PBE+D3(BJ) gives Sn₂TeS₂Se in Cm, #8 (remark: doubtful: the cell and its end members may not have kept one structure) a ΔE_mix vs. Cm Sn₂S₃Se and Cm Sn₂Te₃Se of 27.88 meV per atom.